The band of the Mo-O stretch of O bonded to Mo and Rh (one mode per cell) at the reacting site after the step MoO2Cl* → MoO2* + Cl* (earlier: MoO2Cl2 dissociates at its bond to Cl) on Rh(111) (clean) (1.0 nm² cell) was studied in rev-vdW-DF2 (remark: the product may have lower forms), where its mean length of the stretching bonds equals 1.799 Å.

Within DD-PBE0 on HSE06 geometries, an In-on-Sn substitution complexed with an In-on-Sn substitution in tetragonal rutile tin dioxide (charge -1, spin 1/2, about Cs symmetry, nucleus: Sn with 6 O at 2.04 to 2.07 Å, 4.89 Å from the atom with the most spin, mean of 2 alike) (remark: the isotropic part lacks core polarization) is found to have an isotropic ¹¹⁹Sn hyperfine coupling a of 11.2 MHz and an axial ¹¹⁹Sn hyperfine coupling b (A∥ = a + 2b) of -0.69 MHz.

The band of the C-C stretch of CH3 bonded to C (mixed with the rock of CH3 bonded to C; the higher in wavenumber of 2 such; 2 modes per cell) at the reacting site after the step O-H* + Hf(OEt)4 → O-Hf(OEt)3* + EtOH on low-cristobalite SiO2(101) (single-silanol coverage: 4.9 nm⁻²) (1.6 nm² cell) was studied in rev-vdW-DF2 (remark: not checked against measurements; the product may have lower forms), where its infrared intensity (per cell, field normal to the surface) equals 33 km/mol.

Within r2SCAN+rVV10, P21/c Hf0.5Zr0.5O2 with 6.25% of the cations replaced by Lu, charge-balanced by O vacancies at 1.56% site concentration (clamped to the polar phase's (001) plane at +2% biaxial strain, in its own lowest orientation, one quasi-random Hf15Zr15Lu2O63 cell) is found to have a mean Bader charge of O of -1.35 e.